Calculated properties

Formula, Symmetry, Case, Method, Remark, Surface energy [J/m2]
tetragonal PdAsO4, "I41md, #109", "(110)-oriented surface, 9.2 Å film", SevenNet-0 (machine-learned potential), -, 0.31
tetragonal ScPd2Cu, "I4/mmm, #139", "(100)-oriented surface, 10.1 Å film", BEEF-vdW, doubtful: it includes the strain energy of another functional's geometry, 1.51
monoclinic LaCoAl, "P21/c, #14", "(001)-oriented surface, 10.1 Å film", DFT-PBEsol, -, 1.39
tetragonal Ca2Sc2Sb2P, "I4/mmm, #139", "(100)-oriented surface, 7.2 Å film", DFT-PBEsol, -, 0.74
rutile-type PdF2, -, "(001)-oriented surface, 8.7 Å film", DFT-r2SCAN, -, 0.65
monoclinic Sc3GeTe2, "C2/c, #15", "(010)-oriented surface, 18.1 Å film", DFT-HSE06, doubtful: it includes the strain energy of another functional's geometry, 1.38
rhombohedral SrPd2Al, "R-3m, #166", "(10-10)-oriented surface, 10.0 Å film", DFT-PBEsol, -, 1.30
cubic ZrRuIrAl, "F-43m, #216", "(110)-oriented surface, 6.6 Å film", revTPSS, doubtful: it includes the strain energy of another functional's geometry, 2.54
orthorhombic TiPdAu2, "Pmmn, #59", "(100)-oriented surface, 9.4 Å film", DFT (LDA), doubtful: it includes the strain energy of another functional's geometry, 1.91
tetragonal CaRhSiN, "P4/nmm, #129", "(100)-oriented surface, 5.8 Å film", DFT-PBEsol, -, 1.56
trigonal CdCo2F6, "P-31m, #162", "(10-11)-oriented surface, 13.2 Å film", MACE-MPA-0 (machine-learned potential), -, 0.38
rhombohedral Zr2Ti2CN3, "R3m, #160", "(11-20)-oriented surface, 7.8 Å film", WC, doubtful: it includes the strain energy of another functional's geometry, 3.10
tetragonal HfGeO4, "P-421m, #113", "(100)-oriented surface, 4.6 Å film", rSCAN, doubtful: it includes the strain energy of another functional's geometry, 1.28
tetragonal Mo5Al3, "I4/mcm, #140", "(001)-oriented surface, 11.1 Å film", EAM (force field), -, 1.34
hexagonal Y3MnAl3Ge2, "P-62m, #189", "(10-10)-oriented surface, 17.9 Å film", DFT-r2SCAN, not the ground state, 1.25
hexagonal YbAuIn, "P-62m, #189", "(10-10)-oriented surface, 20.2 Å film", PET-OMat-S (machine-learned potential), -, 1.09
rhombohedral Pt3AuSb8, "R-3, #148", "(0001)-oriented surface, 7.5 Å film", PET-OMat-S (machine-learned potential), -, 0.96
tetragonal Ag8In, "I4/mmm, #139", "(001)-oriented surface, 6.2 Å film", r2SCAN+SOC, doubtful: it includes the strain energy of another functional's geometry, 0.95
RbKSc2As2O, I4mm, "(100) surface, 4.3 Å film", HSE12s, doubtful: it includes the strain energy of another functional's geometry, 0.70
monoclinic ScAu8Ga2, "C2/m, #12", "(001)-oriented surface, 19.4 Å film", DFT-HSE06, doubtful: it includes the strain energy of another functional's geometry, 0.79
tetragonal RhPdZnAl, "P4mm, #99", "(110)-oriented surface, 10.7 Å film", DFT (LDA), doubtful: it includes the strain energy of another functional's geometry, 1.85
hexagonal LuTeH, "P-6m2, #187", "(11-20)-oriented surface, 3.9 Å film", SCAN+rVV10, doubtful: it includes the strain energy of another functional's geometry, 0.64
tetragonal Nb4MoGe3, "I4/mcm, #140", "(101)-oriented surface, 4.5 Å film", DFT-HSE06, doubtful: it includes the strain energy of another functional's geometry, 1.93
hexagonal Ti2TaZn6, "P6/mmm, #191", "(10-10)-oriented surface, 6.3 Å film", PET-MAD-S 1.6 (machine-learned potential), -, 1.70